Simulation summary

At the BLYP level, Hf1 Ru4 Si4 Zr1 [P4/mmm, no. 123] shows an average DOS within approximately ±0.2 eV of the Fermi level of 0.435 states/eV per atom. At the GW (G₀W₀@PBE) level, Mg1 S2 Se2 Zn3 [P3m1, no. 156] (pressure: 8 GPa) shows a calculated Eg of 3.4 eV.